We ran r2SCAN+rVV10 on rhombohedral RbYS₂ (space group No. 166) and found that its bulk over shear modulus is 1.60, its longitudinal sound speed is 4.93 km/s, its transverse sound speed is 2.88 km/s, its mean sound speed is 3.19 km/s, its Debye temperature is 317 K and its minimum lattice thermal conductivity is 0.66 W/(m K).

We ran DFT (r2SCAN) on tetragonal YRu₄Ge₆ (space group No. 121) (remark: metallic, and in good metals electrons carry most of the heat) and found that its bulk over shear modulus is 2.07, its longitudinal sound speed is 5.68 km/s, its transverse sound speed is 3.08 km/s, its mean sound speed is 3.44 km/s, its Debye temperature is 395 K and its minimum lattice thermal conductivity is 0.98 W/(m K).

We ran r2SCAN+rVV10 on EuGa2Te4 (space group Cccm) and found that its bulk over shear modulus is 1.54, its longitudinal sound speed is 3.07 km/s, its transverse sound speed is 1.81 km/s, its mean sound speed is 2.00 km/s, its Debye temperature is 188 K and its minimum lattice thermal conductivity is 0.37 W/(m K).

When tetragonal Au₂SiTe₄ (space group No. 121) is calculated with r2SCAN+rVV10 (remark: metallic, and in good metals electrons carry most of the heat), the bulk over shear modulus is 3.81, the longitudinal sound speed is 2.66 km/s, the transverse sound speed is 1.17 km/s, the mean sound speed is 1.32 km/s, the Debye temperature is 128 K and the minimum lattice thermal conductivity is 0.29 W/(m K).

When orthorhombic Zr₄CoC₂ (space group No. 63) is calculated with DFT (r2SCAN) (remark: metallic, and in good metals electrons carry most of the heat), the bulk over shear modulus is 1.62, the longitudinal sound speed is 6.58 km/s, the transverse sound speed is 3.83 km/s, the mean sound speed is 4.25 km/s, the Debye temperature is 505 K and the minimum lattice thermal conductivity is 1.3 W/(m K).

We ran DFT (r2SCAN) on Ti5InGa3 (space group P63/mcm) (remark: metallic, and in good metals electrons carry most of the heat) and found that its bulk over shear modulus is 2.09, its longitudinal sound speed is 5.57 km/s, its transverse sound speed is 3.01 km/s, its mean sound speed is 3.36 km/s, its Debye temperature is 393 K and its minimum lattice thermal conductivity is 0.99 W/(m K).

We ran DFT (r2SCAN) on orthorhombic Sc₂MgAl₅ (space group No. 38) (remark: metallic, and in good metals electrons carry most of the heat) and found that its bulk over shear modulus is 1.44, its longitudinal sound speed is 7.40 km/s, its transverse sound speed is 4.44 km/s, its mean sound speed is 4.92 km/s, its Debye temperature is 560 K and its minimum lattice thermal conductivity is 1.3 W/(m K).

We ran r2SCAN+U on Ca2FeNbO6 (space group P21/c) and found that its bulk over shear modulus is 1.87, its longitudinal sound speed is 8.05 km/s, its transverse sound speed is 4.49 km/s, its mean sound speed is 5.00 km/s, its Debye temperature is 656 K and its minimum lattice thermal conductivity is 1.8 W/(m K).

We ran r2SCAN+rVV10 on monoclinic Hg₅I₂ (space group No. 12) and found that its bulk over shear modulus is 2.24, its longitudinal sound speed is 1.93 km/s, its transverse sound speed is 1.02 km/s, its mean sound speed is 1.14 km/s, its Debye temperature is 108 K and its minimum lattice thermal conductivity is 0.22 W/(m K).

When orthorhombic K₂GdF₅ (space group No. 62) is calculated with DFT (r2SCAN), the bulk over shear modulus is 1.83, the longitudinal sound speed is 4.03 km/s, the transverse sound speed is 2.26 km/s, the mean sound speed is 2.52 km/s, the Debye temperature is 296 K and the minimum lattice thermal conductivity is 0.74 W/(m K).

We ran DFT (r2SCAN) on tetragonal MgW₂Rh₉ (space group No. 123) (remark: metallic, and in good metals electrons carry most of the heat) and found that its bulk over shear modulus is 1.78, its longitudinal sound speed is 5.86 km/s, its transverse sound speed is 3.32 km/s, its mean sound speed is 3.69 km/s, its Debye temperature is 454 K and its minimum lattice thermal conductivity is 1.2 W/(m K).

We ran DFT (r2SCAN) on perovskite CaZrS3 (space group Pnma) and found that its bulk over shear modulus is 1.83, its longitudinal sound speed is 6.17 km/s, its transverse sound speed is 3.47 km/s, its mean sound speed is 3.86 km/s, its Debye temperature is 408 K and its minimum lattice thermal conductivity is 0.92 W/(m K).

We ran r2SCAN+U on triclinic lithium cobalt fluorosulfate (space group No. 2) and found that its bulk over shear modulus is 2.13, its longitudinal sound speed is 5.66 km/s, its transverse sound speed is 3.04 km/s, its mean sound speed is 3.40 km/s, its Debye temperature is 453 K and its minimum lattice thermal conductivity is 1.3 W/(m K).

When CrRhPdPt (space group P4mm) is calculated with DFT (r2SCAN) (remark: metallic, and in good metals electrons carry most of the heat), the bulk over shear modulus is 2.05, the longitudinal sound speed is 5.13 km/s, the transverse sound speed is 2.79 km/s, the mean sound speed is 3.11 km/s, the Debye temperature is 382 K and the minimum lattice thermal conductivity is 1.0 W/(m K).

We ran DFT (r2SCAN) on MnScCr2Se6 (space group R3) (remark: metallic, and in good metals electrons carry most of the heat) and found that its bulk over shear modulus is 2.48, its longitudinal sound speed is 4.63 km/s, its transverse sound speed is 2.37 km/s, its mean sound speed is 2.66 km/s, its Debye temperature is 285 K and its minimum lattice thermal conductivity is 0.68 W/(m K).

When monoclinic CaVO₂(PO₄) (space group No. 14) is calculated with DFT (r2SCAN), the bulk over shear modulus is 2.30, the longitudinal sound speed is 6.51 km/s, the transverse sound speed is 3.42 km/s, the mean sound speed is 3.82 km/s, the Debye temperature is 500 K and the minimum lattice thermal conductivity is 1.4 W/(m K).

When tetragonal Ca₂Rh₄ZnGe₃ (space group No. 115) is calculated with DFT (r2SCAN) (remark: metallic, and in good metals electrons carry most of the heat), the bulk over shear modulus is 3.22, the longitudinal sound speed is 4.96 km/s, the transverse sound speed is 2.32 km/s, the mean sound speed is 2.62 km/s, the Debye temperature is 299 K and the minimum lattice thermal conductivity is 0.79 W/(m K).

We ran r2SCAN+rVV10 on monoclinic GaHf₂Te₄ (space group No. 12) (remark: metallic, and in good metals electrons carry most of the heat) and found that its bulk over shear modulus is 1.48, its longitudinal sound speed is 2.84 km/s, its transverse sound speed is 1.69 km/s, its mean sound speed is 1.87 km/s, its Debye temperature is 179 K and its minimum lattice thermal conductivity is 0.36 W/(m K).

We ran DFT (r2SCAN) on cubic Zr₃Ni₆Al₂ (space group No. 229) (remark: metallic, and in good metals electrons carry most of the heat) and found that its bulk over shear modulus is 1.93, its longitudinal sound speed is 6.07 km/s, its transverse sound speed is 3.36 km/s, its mean sound speed is 3.74 km/s, its Debye temperature is 460 K and its minimum lattice thermal conductivity is 1.2 W/(m K).

When rhombohedral SrNiPdZn (space group No. 160) is calculated with DFT (r2SCAN) (remark: metallic, and in good metals electrons carry most of the heat), the bulk over shear modulus is 2.14, the longitudinal sound speed is 3.93 km/s, the transverse sound speed is 2.11 km/s, the mean sound speed is 2.35 km/s, the Debye temperature is 255 K and the minimum lattice thermal conductivity is 0.60 W/(m K).

We ran DFT (r2SCAN) on tetragonal HfTaGe (space group No. 129) (remark: metallic, and in good metals electrons carry most of the heat) and found that its bulk over shear modulus is 2.43, its longitudinal sound speed is 4.45 km/s, its transverse sound speed is 2.30 km/s, its mean sound speed is 2.57 km/s, its Debye temperature is 291 K and its minimum lattice thermal conductivity is 0.73 W/(m K).

When trigonal CaMgCu₂P₂ (space group No. 164) is calculated with DFT (r2SCAN), the bulk over shear modulus is 1.82, the longitudinal sound speed is 5.93 km/s, the transverse sound speed is 3.34 km/s, the mean sound speed is 3.71 km/s, the Debye temperature is 433 K and the minimum lattice thermal conductivity is 1.1 W/(m K).

When Ba4OCl6 (space group P63mc) is calculated with r2SCAN+rVV10, the bulk over shear modulus is 2.70, the longitudinal sound speed is 3.61 km/s, the transverse sound speed is 1.80 km/s, the mean sound speed is 2.02 km/s, the Debye temperature is 195 K and the minimum lattice thermal conductivity is 0.42 W/(m K).

We ran DFT (r2SCAN) on V2Co3Pt3 (space group Pmmm) (remark: metallic, and in good metals electrons carry most of the heat) and found that its bulk over shear modulus is 1.65, its longitudinal sound speed is 5.15 km/s, its transverse sound speed is 2.98 km/s, its mean sound speed is 3.31 km/s, its Debye temperature is 418 K and its minimum lattice thermal conductivity is 1.1 W/(m K).